Calculated properties

Q: What does PBEsol on r²SCAN geometries give for O on N's site (in the electrode's outer plane; nearest its centre are O at 0.0 Å, Ti at 2.1 Å and Ti at 2.1 Å) in a stack of HfO2 (monoclinic, (010) orientation) between TiN(001) electrode layers (remark: atoms' shifts narrowly missed their lab check; one small model of the interface; the stack has a lower, rebuilt form)?
A: The initial-state Ti 2p binding-energy shift caused by the defect (mean over 2 atoms 2.1 Å from the defect's centre) is 0.12 eV, the initial-state Ti 2p binding-energy shift caused by the defect (mean over 3 atoms 2.2 Å from the defect's centre) is 0.07 eV, the initial-state N 1s binding-energy shift caused by the defect (mean over 2 atoms 2.9 Å from the defect's centre, the lower in value of 2 sorts there) is -0.04 eV, the initial-state N 1s binding-energy shift caused by the defect (mean over 2 atoms 2.9 Å from the defect's centre, the higher in value of 2 sorts there) is 0.04 eV, the initial-state O 1s binding-energy shift caused by the defect (one atom 2.9 Å from the defect's centre) is 0.07 eV and the initial-state N 1s binding-energy shift caused by the defect (mean over 3 atoms 3.0 Å from the defect's centre) is 0.04 eV.